Simulation summary

compound	space group	theory	compression modulus [GPa]
La-Y-In compound La6YIn	P4/mmm	r2SCAN	29
C13H18N2O4	Cc	r²SCAN+rVV10	13
silver rhodium fluoride AgRhF4	C2/c	r2SCAN	40
B2K3O6Y	Pnnm	r2SCAN	77
Nb-Co-Zn compound NbCo2Zn	P4/mmm	r2SCAN	167
C20H24N6NiO4	P-1	r²SCAN+rVV10	14
La2Pd3PtIn2	P3m1	r2SCAN	92
ytterbium carbide YbC6	P63/mmc	r2SCAN	178
potassium mercury arsenide KHgAs	P63/mmc	r²SCAN+rVV10	32
Ta-Nb-Pt compound Ta2Nb5Pt	I4/mmm	r2SCAN	203
Pd5Sb	Cmmm	r2SCAN	170
Nd4N2Te3	Pnma	r²SCAN+rVV10	57
Ge2Sc6Se3Sn	C2/m	r2SCAN	76
niobium zinc carbide Nb3Zn3C	Fd-3m	r2SCAN	175
Ir3Sn7	Im-3m	r2SCAN	129
Pd-Pt-Au-Al compound PdPtAuAl	P4mm	r2SCAN	181
La2N2Se	C2/c	r2SCAN	84
hafnium telluride Hf2Te3	R-3	r²SCAN+rVV10	62
NSe2	P1	r²SCAN+rVV10	6
Sc-Zr-Fe compound Sc2ZrFe	Cmcm	r2SCAN	75
As2Ba4O	I4mm	r²SCAN+rVV10	42
nickel cobalt selenide NiCo3Se8	C2/m	r²SCAN+rVV10	63
silver hafnium telluride Ag3HfTe4	P-43m	r²SCAN+rVV10	19
W-Cr-Ir compound WCrIr6	P-6m2	r2SCAN	345